Calculated properties

compound	space group	system	method	remark	result
the reaction MoO2I2* → MoO2I* + I* on Mo(110) precovered with 5.3 I per nm²	-	1.12 nm² cell	rev-vdW-DF2	this method missed its lab check on clean surfaces' barriers; the layer rearranges into a higher form than its reference, and a lower one may exist; no saddle, and the path may rise further	peak energy of the proposed reaction pathway with respect to the adsorbed reactant 0.59 eV; apparent barrier along the proposed path, referenced to the gas-phase reactant -2.63 eV
unpassivated (110) face of rutile-structured GeO$_2$	-	ordered monolayer of the thiol C18H38S (R-SH → RS* + H*, R = octadecyl, H* on a surface anion)	r2SCAN+rVV10 on rev-vdW-DF2 geometries	not checked against measurements; sensitive to the slab's thickness; a small difference, which magnifies errors; at one density or more, not every molecule is bonded to the surface; at one density or more, protons moved, so the layer isn't quite the equation's product	grafting energy per additional molecule between grafting densities of 3.74 and 4.20 nm⁻² (negative = favourable) -0.4 eV
a shorted capacitor of wurtzite Al0.67Sc0.33N (0001) between Ti-ended TiN(111) electrodes	-	8 cation planes thick, ordered alloy with zigzag chains of the rarer cation, rock-salt TiN strained to fit the film, abrupt single-domain model, with Sc in place of all the outermost cations at its top interface, polarized away from the top interface	RPBE on r2SCAN+rVV10 geometries	not checked against measurements; the electrode is strained by up to 5.6%; carriers spilled into the film in r2SCAN+rVV10, so barriers and fields reflect a pinned band edge, not the interface	normal component of the electric field within the film (negative if directed against the polarisation) 13.1 MV/cm
boron nitride (BN)	F$\bar{4}$3m	pair made of a substitutional O impurity at the N site and a substitutional C impurity at the N site, charge +1, spin 1/2, about C1 symmetry, nucleus: N with 4 B at 1.56 to 1.59 Å, 2.5 Å from the atom with the most spin	r2SCAN on HSE06 geometries	-	¹⁴N NQCC 0.43 MHz; Voronoi spin population of the atom 0.063 electrons
amorphous Ga-Zn-O with Ga:Zn = 1:1	-	O atom (bonded to 1 Ga and 3 Zn; 3.54 Å from the defect) at interstitial H (charge +1; as a hydroxyl; nearest metals Zn at 2.3 Å, Ga at 2.3 Å, Zn at 2.4 Å, Ga at 2.6 Å and Ga at 2.6 Å)	DFT (r2SCAN)	not checked against measurements; a learned potential made the glass; without the cell's charged background, about 0.2 eV higher per unit of positive charge; with the core hole its sign may differ	initial-state chemical shift of the O 1s binding energy from its mean in the defect-free film 0.45 eV; O 1s binding energy shift in the initial-state approximation, relative to the same atom without the defect 0.23 eV
F interstitial near the amorphous Al$_2$O$_3$/amorphous InGaZnO$_4$ interface	-	0.2 Å into the amorphous Al2O3 from interface 1, bonded to 2 Al at charge +1, bonded to 3 Al at charge -1	DFT (r2SCAN)	one site in one model; includes a wider rearrangement of the stack; involves a charge at which the stack's own anions bond to each other; the defect moves or rebonds away from this site; the same calculation in HSE06 missed its lab check	defect effective U parameter centered on charge state 0 -0.12 eV
hexagonal La2O3	P-3m1	N on O's site, net spin 1 μB at charge +2 and 0 μB at charge +1	DD-r2SCAN + one-dimensional multiphonon theory with HSE06 coupling	one charge is never the lowest (negative U); the host also self-traps holes; such values missed their lab check badly, and real capture can be far faster	direct non-radiative multiphonon capture cross-section for holes at 300 K, defect initially in charge state +1 4.9e-21 cm²
clean (10$\bar{1}$0) surface of InN	-	reaction NH2N(CH3)2(g) → NH2* + N(CH3)2* (dissociative adsorption; NH2 goes to the In atom and N(CH3)2 to the N atom) at two bonded surface atoms (bare In and bare N), 1.61 nm² cell	transition-state theory on RPBE//r2SCAN+rVV10	r2SCAN+rVV10 missed its lab check on barriers; a carrier lies partly on the slab's underside; a higher saddle may lie on the way	base-10 logarithm of the per-site rate (s⁻¹, per free site) of barrier crossing from the gas at 1 Torr and 400 °C -11.8; base-10 logarithm of the per-site rate (s⁻¹, per free site) of barrier crossing from the gas at 1 Torr and 550 °C -9.6; base-10 logarithm of the per-site rate (s⁻¹, per free site) of barrier crossing from the gas at 1 Torr and 700 °C -8.0; log10 of the surface reaction rate constant in s⁻¹, starting from the adsorbed state, at 400 °C -4.6; log10 of the surface reaction rate constant in s⁻¹, starting from the adsorbed state, at 550 °C -1.4; log10 of the surface reaction rate constant in s⁻¹, starting from the adsorbed state, at 700 °C 0.9
thermal ALD of TiSi2 on Si/Ti-terminated C54-TiSi2(131) (axes a < b < c) from TiBr4, then SiH4, then H2	-	doses: 10 Pa for 2 s then 100 Pa for 10 s then 100 Pa for 10 s, with 5 s purges	a mean-field microkinetic model on rev-vdW-DF2 (worse than guessing on published processes)	this model missed its lab check; some by-products' volatility is assumed; saturation is unsure, as dense layers rebuild the surface; by-products leave only because the model's crowding weakens their binding; self-limited growth	net areal density of Si atoms added per cycle at 400 °C 1.9 atoms/nm²; net areal density of Ti atoms added per cycle at 400 °C 0.94 atoms/nm²
gas-phase RhH(CO)$_3$ + PH$_3$ → RhH$_2$(PH$_2$)(CO)$_3$ oxidative addition transition state	-	singlet path	ωB97X-D3(BJ)	-	d(P–H) of the breaking bond 1.73 Å; P-H Mayer bond order (breaking bond) 0.47; Rh···P separation in the nascent bond 2.46 Å; MBO of the forming Rh–P bond 0.66; Rh···H separation in the nascent bond 1.66 Å; MBO of the forming Rh–H bond 0.48
single Y atom on freestanding monolayer 1H-MoTe$_2$ with an O_Te substitutional defect in the upper face	-	-	rev-vdW-DF2 on r2SCAN+rVV10 geometries	the same calculation in r2SCAN+rVV10 missed its lab check; at its deepest site the atom has taken the place of one Mo, which it pushed off	depth of the deepest binding site below the free-atom energy (positive if bound) 4.24 eV; energy relative to an adatom on the pristine sheet at its deepest site -2.35 eV
TiO$_2$(101) (anatase, clean surface)	-	surface Ti atom (bonded to 5 O, and to Cl of the adsorbate; 0.8 Å below the adsorbate-free surface's top heavy atom) beside reacted SiH2Cl2 (split into ClH2Si (on O and Ti) and Cl (on Ti)), coverage 0.86 per nm²	PBEsol ΔSCF on r2SCAN+rVV10 geometries	its lab check passed, but had no case like this; its calibration, in a metal, may not carry over; other products may be lower; less sure for a transition metal in a compound	Ti 2p3/2 core ionization energy (relative to the vacuum level of the surface with no adsorbate, calibrated using one experimental peak) 462.88 eV
clean Cu(100)	-	O atom (bonded to H and O, and to Cu of the surface; one of 2 alike) of intact adsorbed H2O2, coverage 0.99 per nm²	RPBE ΔSCF on r2SCAN+rVV10 geometries	not checked against measurements; at best metastable, as a reacted form is lower	O 1s CLS (ref. O bonded to H and O in gaseous H$_2$O$_2$, work function of the adsorbate-free surface added) -4.26 eV
one B atom on a free-standing trigonal-prismatic (1H) MoS$_2$ monolayer with one missing S in each face at the closest possible spacing	-	-	HSE06-D3(BJ) on r2SCAN+rVV10 geometries	r2SCAN+rVV10 missed the one such barrier measured; bonds of the sheet break open; only between two bound sites, not for getting free; leaving the opening costs more; partly strain, at r2SCAN+rVV10's lattice constant	barrier to cross the sheet from the site where it first adsorbs 0.63 eV
diffusion of subsurface F toward the stepped Ir(211) surface	-	the most weakly bound atom of an adsorbed layer of 5.5 F atoms/nm² (4 per cell), with the others left on the surface, from its most stable site up to 2.15 Å deep to that on the surface	r2SCAN+rVV10 on rescaled rev-vdW-DF2 geometries	not checked against measurements; a host atom moved far off its site; metastable, as a structure with a displaced host atom lies lower; the saddle leads to a state with a displaced host atom	overall activation energy (no ZPE) 0.06 eV
alpha-Al2O3	R-3c	interstitial Ir, charge +3	DFT (r2SCAN)	metastable, as the same atoms form a lower defect	Al Bader charge (one atom, 1.1 Å from the defect center) 2.48 e; O Bader charge averaged over 3 atoms located 1.7 Å from the center of the defect -1.52 e; O Bader charge averaged over 3 atoms located 2.7 Å from the center of the defect -1.69 e; O Bader charge averaged over 3 atoms located 2.8 Å from the center of the defect -1.41 e; Al Bader charge averaged over 3 atoms located 3.1 Å from the center of the defect 2.51 e; Al Bader charge (one atom, 3.4 Å from the defect center) 2.49 e